DFT results

Cmcm Fe3Al2Si4(001) on I4/mmm Ca4Sb2O(001) was studied in r²SCAN+rVV10, where its shortest distance across equals 2.64 Å and its interface dipole equals 1.04 eV.
3C-Ag(110) on cubic Rb2O(110), lattice match 3 was studied in r²SCAN+rVV10, where its shortest distance across equals 2.05 Å and its interface dipole equals 2.40 eV.
Pm-3m Fe4N(100) on Pm-3m SrTiO3(100) was studied in r²SCAN+rVV10, where its shortest distance across equals 1.87 Å and its interface dipole equals -0.240 eV.
Within r²SCAN+rVV10, rhombohedral NaInS2(10-14) on cubic Si(100) is found to have a shortest distance across of 2.17 Å.
Within r²SCAN+rVV10, trigonal SiTe2(01-11) on orthorhombic AlGaN2(100) [wurtzite (11-20)] is found to have a shortest distance across of 1.76 Å and an interface dipole of 0.359 eV.
tetragonal TaMoN(001) on cubic SiC2N4(100), lattice match 2 was studied in r²SCAN+rVV10, where its shortest distance across equals 2.19 Å.
tetragonal ZrSiSe(001) on tetragonal Ba2HfS4(001) was studied in r²SCAN+rVV10, where its shortest distance across equals 3.59 Å and its interface dipole equals 0.645 eV.
Within r²SCAN+rVV10, CrB-type NiB(010) on cubic Ca3SnO(100), lattice match 3 is found to have a shortest distance across of 2.09 Å and an interface dipole of 2.99 eV.